Computed values

Task: estimate the r2SCAN result for cubic CaAu4Bi (F-43m).
Answer: formation energy -0.4 eV atom⁻¹